DFT results

Zn2SnO4 (P4122) with Ti on 3.12% of the Zn sites (7.7×10²⁰ cm⁻³), periodic array of neutral dopants, site beside 6 O, at the undoped r2SCAN lattice, no spin-orbit coupling | TASK on r²SCAN geometries (remark: not checked against measurements) | mean energy of the third-lowest majority-spin Ti d level in the conduction band above the valence band edge: 6.25 eV | bottom of the third-lowest majority-spin Ti d level in the conduction band (above the valence band edge): 5.84 eV | top of the third-lowest majority-spin Ti d level in the conduction band (above the valence band edge): 6.57 eV | third-lowest majority-spin Ti-d level occupancy in the conduction band: 0.0 % | share on Ti of the third-lowest majority-spin Ti d level in the conduction band: 35 %
wurtzite-structure ZnO(0001), hydroxylated, with a bridging OH density of 5.6 nm⁻², reaction O-ZnCl* + H2O → O-Zn(OH)* + HCl (co-reactant's ligand exchange; following O-H* + ZnCl2 → O-ZnCl* + HCl; the grafted Zn is bonded to one O and one OH of the surface), 1.08 nm² cell | r²SCAN+rVV10 (remark: other bonds change too; the polar slab has an unscreened field; the reference surface relaxed to a lower form; the surface rearranged as it relaxed) | zero-point energy correction to the reaction energy (separated reactants to separated products): -0.04 eV
Ge(111), with one H on each top Ge atom, etch step (*Ge)GeH2F → *GeF + GeH2(g) (GeH2 leaving), 1.25 nm² cell | r²SCAN+rVV10 (remark: this method missed its lab check on desorption) | reaction energy to separated products: 2.40 eV
bare Si(100), with buckled dimers (p(2×2)), surface Si atom (bonded to 3 Si, and to Si of the adsorbate; 0.3 Å below the adsorbate-free surface's top heavy atom; one of 3 alike) beside the adsorbed product of the step SiCl3* → SiCl2* + Cl* (earlier: Si2Cl6 dissociates at its bond to SiCl3; SiCl3 = trichlorosilyl), coverage 0.85 per nm² | HSE06 ΔSCF on r²SCAN+rVV10 geometries (remark: its lab check passed, but had no case like this; the product may have lower forms) | Si 2p3/2 core ionization energy (relative to the vacuum level of the surface with no adsorbate, calibrated using one experimental peak): 104.63 eV | Si 2p3/2 core-level shift with respect to the substrate line: 0.34 eV
amorphous phase of TiO2, reaction Ti-O + H2S → Ti-SH + H-O of one molecule with one Ti-O bond, mean over 3 typical bonds | r²SCAN+rVV10 (remark: this method missed its lab check on reaction energies; a learned potential made the glass; the search is unsure in glasses with a metal; many such bonds gave no path; at some sites the attacked bond doesn't fully break; at some sites it includes a lasting rearrangement of the glass) | E(product) − E(empty glass) − E(free molecule): 2.01 eV
polar orthorhombic (Pca21) Hf0.5Zr0.5O2 with N on 1.56% of the anion sites and F on 1.56% of the anion sites, stress-free, one quasi-random Hf16Zr16O62NF cell, uniform polarization reversal with the polar and spacer layers swapping roles | LDA (remark: not checked against measurements) | relative energy of the reversed state (initial state = 0, dopants not redistributed): 26.8 meV per formula unit | c-axis spontaneous polarization, half the polarization change on switching: 55.7 μC/cm²
rutile germanium dioxide, point defect Co_Ge, net spin 2 μB at charge -1 and 3 μB at charge -2, in a metastable form at charge -1 | r²SCAN (remark: a lower electronic state was found; this method missed its lab check) | ε(−1/−2) − E_v: 2.29 eV | E_c − ε(−1/−2): 0.22 eV
2×1-reconstructed clean Ge(001) surface at −3.0% biaxial in-plane strain, neutral Ga atom on Ge's site, 1.20 nm² cell | r²SCAN+rVV10 | average Ga-host bond distance d_avg (surface atomic layer): 2.48 Å | bond length averaged over all bonds from a second-atomic-layer Ga atom to the host lattice: 2.46 Å | mean Ga–host bond distance at a third-layer site between the dimer rows: 2.43 Å | mean host–Ga bond length for substitutional Ga in the third atomic layer under a dimer row: 2.46 Å | ⟨d(Ga–host)⟩, layer 4, between dimer rows: 2.42 Å | mean gallium–host bond length in the fourth atomic layer under a dimer row: 2.40 Å
InGaZnO4 [P2/m], Al on Zn's site next to Li on Zn's site, with its cations ordered, net spin 1 μB at charge +1 and 0 μB at charge 0 | HISS (remark: from an extrapolated curve; such barriers missed their lab check, and real ones can be far lower) | electron capture barrier from Marcus theory (initial charge state +1): 0.43 eV | classical barrier to hole trapping by the defect in charge state 0, from configuration-coordinate curves: 0.12 eV | E_b (Marcus), hole capture, q = 0: 0.10 eV
sinoite (disilicon dinitride oxide), N_O–C_N, charge -1, spin 1/2, about C1 symmetry, nucleus: N with 3 Si at 1.72 to 1.73 Å, 2.87 Å from the atom with the most spin | HSE06 | a_iso(¹⁴N): 5.76 MHz | ¹⁴N anisotropic hyperfine constant b (A∥ = a + 2b): 1.13 MHz | ¹⁴N quadrupole coupling constant e²qQ/h: -2.24 MHz | EFG asymmetry parameter η: 0.07 | Voronoi spin population of the atom: 0.020 electrons | site-projected net spin of s character (PAW sphere): 0.002 electrons
amorphous Ga-Zn mixed oxide with a molar Ga-to-Zn ratio of 1:5, Ga atom (bonded to 4 O; 3.30 Å from the defect) at interstitial H (charge -1; as a hydroxyl; nearest metals Zn at 2.4 Å, Zn at 2.5 Å, Zn at 2.5 Å, Zn at 2.8 Å and Zn at 3.1 Å) | r²SCAN (remark: such values missed their lab check; a learned potential made the glass; it may ionize in a larger cell; metals trap two of the electrons, and in HSE06 such forms are almost never as stable as charge +1) | ⁷¹Ga quadrupole coupling C_Q (eQV_zz/h): -13.0 MHz | EFG asymmetry parameter η: 0.66
a single Zn adatom at a B step (with a triangular microfacet) of Hf(0001) | transition-state theory on r²SCAN+rVV10 with PBEsol's prefactor (remark: this method missed its lab check on barriers; the slab's magnetism may be an artefact) | k_edge per path for hopping along the step foot (T = 25 °C): 2600 s⁻¹ | k_edge per path for hopping along the step foot (T = 100 °C): 160000 s⁻¹ | k_edge per path for hopping along the step foot (T = 250 °C): 1.7e+07 s⁻¹ | k_edge per path for hopping along the step foot (T = 400 °C): 2.3e+08 s⁻¹
extra O atom at an interstitial site near the amorphous HfO2/amorphous Al2O3 interface, 0.1 Å into the amorphous Al2O3 from interface 2, bonded to 1 Al + 2 Hf + 1 O at charge 0, bonded to 1 Al + 2 Hf at charge -2 | r²SCAN (remark: one site in one model; not converged with the cell's size; the same calculation in HSE06 missed its lab check) | 0/-2 CTL referenced to the VBM of amorphous HfO2: 0.91 eV
HfO2(-111) (monoclinic, hydroxylated, 2.3 terminal OH nm⁻² + 2.3 bridging OH nm⁻²), surface O atom (bonded to 2 H and Hf; 0.2 Å above the adsorbate-free surface's top heavy atom) beside intact adsorbed Co(CO)3(NO), coverage 0.76 per nm² | r²SCAN+rVV10 (remark: a bond of the surface opens) | length of the shortest oxygen–hydrogen bond: 0.96 Å | max. O-H bond distance: 0.97 Å | oxygen–hafnium bond length: 2.28 Å
GaAs [F-43m], Ni on Ga's site at the Ga core of the Frank partial of vacancy type, Burgers vector 1/3⟨111⟩, line along ⟨110⟩, fault plane (111), lowest core structure found, one defect per 16.0 Å of line | HSE06 on r²SCAN geometries (remark: the same calculation in r2SCAN missed its lab check in Si) | defect–dislocation interaction energy, attraction counted as positive, Fermi energy 0.1 eV above the valence band edge: 1.14 eV | defect–dislocation interaction energy, attraction counted as positive, Fermi energy 1.22 eV above the valence band edge: 1.01 eV
gaseous GaH2(hmds), name: (bis(trimethylsilyl)amido)dihydridogallium | B2GP-PLYP-D3(BJ)//ωB97X-D3(BJ) | ionisation energy (vertical): 8.87 eV
β-Si3N4(0001) with 6.0 NH2 and 6.0 NH per nm², band of the C-H stretch of CH3 bonded to N (mixed with the antisymmetric C-H stretch of CH3 bonded to N; the higher in wavenumber of 2 such; 2 modes per cell) at the reacting site before the step N-Hf(NH2)(NMe2)2* + NH3 → N-Hf(NH2)2(NMe2)* + HNMe2 (earlier: Hf(NMe2)4 binds at N-H and loses NMe2 as HNMe2, then NH3 replaces the grafted group's NMe2 with NH2, releasing HNMe2), 1.5 nm² cell | rev-vdW-DF2 (remark: such values missed their lab check in r2SCAN+rVV10) | intensity-weighted band center in the harmonic approximation: 2993 1/cm
TiAlN2 [I41/amd], S trapped at a vacancy of N, S next to 3 Al and 3 Ti and 2 N | PBEsol on rescaled r²SCAN geometries (remark: not checked against measurements; the small cell strains the interstitial, raising its energy) | E_b of interstitial S to the vacancy (no ZPE, E_b > 0 for attraction): 6.03 eV | S–vacancy binding energy (relative to interstitial S, positive for attraction, with r2SCAN ZPE correction): 6.03 eV
non-crystalline In–Ga–Zn oxide with [In]:[Ga]:[Zn] = 1:1:2, O atom (bonded to 2 In and 2 Zn; 3.61 Å from the defect) at interstitial H (charge -1; as a hydroxyl; nearest metals Zn at 2.4 Å, Zn at 2.4 Å, Zn at 2.5 Å, Zn at 2.8 Å and In at 2.9 Å) | LAK on r²SCAN geometries (remark: such values missed their lab check; a learned potential made the glass; it may ionize in a larger cell; metals trap two of the electrons, and in HSE06 such forms are almost never as stable as charge +1; includes a lasting rearrangement of the glass) | ¹⁷O quadrupolar coupling constant C_Q: -2.44 MHz
the reaction CH3CH2OH* → CH3CH2O* + H* on Mo(110) precovered with 2.3 (EtCp) per nm², 1.75 nm² cell | RPBE//rev-vdW-DF2 | transition-state energy relative to the separately adsorbed products: 1.65 eV
m-zirconia, F_O–Cl_O, charge +1, spin 1/2, on the O site with 3 Zr at a mean 2.09 Å and the O site with 3 Zr at a mean 2.09 Å, about C1 symmetry, nucleus: O with 4 Zr at 2.14 to 2.27 Å, 2.17 Å from the atom with the most spin | DD-PBE0 on HSE06 geometries | ¹⁷O Fermi contact term: 2.53 MHz | ¹⁷O anisotropic HFCC A_aniso (A∥ = A_iso + 2A_aniso): -3.18 MHz | ¹⁷O quadrupole coupling constant: -0.80 MHz | Voronoi spin population of the atom: 0.035 electrons
H-covered Co(0001) at a coverage of 1.6 H atoms/nm², starting from the clean surface, 0.63 nm² cell | r²SCAN+rVV10 | mean Bader charge (added H bonded to 3 Co, in an hcp hollow): -0.36 e | mean H-Co bond length (added H bonded to 3 Co, in an hcp hollow): 1.753 Å
the gas-phase ligand exchange GaH(C2H5)2 + BH3 → GaH2(C2H5) + BH2CH2CH3 | PW6B95-D3(BJ)//ωB97X-D3(BJ) (remark: not checked against measurements) | 298 K reaction enthalpy: -31.1 kJ mol⁻¹
amorphous Ga-Zn oxide (Ga:Zn = 2:1), O atom (bonded to 2 Ga and 1 Zn; 3.14 Å from the defect) at interstitial H (charge -1; as a hydroxyl; nearest metals Ga at 2.4 Å, Ga at 2.6 Å, Ga at 2.9 Å, Zn at 3.0 Å and Ga at 3.1 Å) | HSE06 on r²SCAN geometries (remark: such values missed their lab check; a learned potential made the glass; metals trap two of the electrons) | ¹⁷O quadrupolar coupling constant C_Q: -2.92 MHz